Sr2PbTiO6 (#225); r2SCAN meta-GGA (remark: doubtful); mh* (harmonic average over directions) 1.176 m_0